Simulation summary

Compound & Method & Remark & Result \\
\hline
ScW/amorphous Al$_2$O$_3$ gate stack & r²SCAN & a learned potential made the glass; this method failed a lab check: effective work function on HfO₂ & EWF 3.412 eV \\
Au(001) on Nb2C(01−12) (anti-CdI2 structure) & r²SCAN+rVV10 & - & ideal work of separation 3.42 J m-2; work of adhesion (capped at twice the metal surface energy) 2.79 J m-2; contact angle θ 0 deg; interfacial distance 1.77 Å \\
Au (111) in contact with pseudobrookite-type Ta$_3$N$_5$ (011) & r²SCAN+rVV10 & this method failed its lab check & ideal work of separation 1.06 J m-2; work of adhesion (capped at twice the metal surface energy) 1.06 J m-2; contact angle θ 98 deg \\
PtSn (10$\bar{1}$1)/LaBr$_3$ (10$\bar{1}$0) stack & r²SCAN+rVV10 & - & closest atomic contact across the interface 2.60 Å; potential step due to the interface dipole 0.18 eV \\